Simulation summary

We ran BEEF-vdW on Mn3Co4Al in Cmmm (Cmmm order with 42% unlike pairs) and found that its density of states within about 0.4 eV of the Fermi level is 0.735 states/eV per atom, its spin polarisation near the Fermi level is 67.16 % and its largest spin moment on one atom is 2.779 μB.
We ran rVV10 on C38H22 in P21/c and found that its calculated smallest direct gap is 1.331 eV.
When Au2In4Bi in I4mm is calculated with DFT (LDA) (remark: doubtful: it includes the strain energy of another functional's geometry), the formation energy is -0.02 eV/atom.
When Ba2TiBiSe6 in R-3 is calculated with PET-OMat-S (machine-learned potential), the volume is 29.8 Å³/atom.